crystal & system & method & remark & bond length Si-H (q = 0) [Å] & harmonic Si-H stretching-mode wavenumber (q = 0) [cm^-1] & anharmonic Si–H stretching frequency, charge state 0 [cm^-1] & harmonic Si–²H stretching frequency, charge state 0 [cm^-1] & Si-D local vibrational mode (LVM) frequency with anharmonic correction, charge state 0 [cm^-1] \\
\hline
near-interfacial P_Si defect with H incorporated in Si3N4-on-Si(001) & d_int = 9.3 Å (in Si, from interface #1) & DFT-r2SCAN & one site in one model; the passivant doesn't stay bonded at the defect; its depth differs with its charge; this method missed its lab check & 1.593 & 1484 & 1351 & 1068 & 997 \\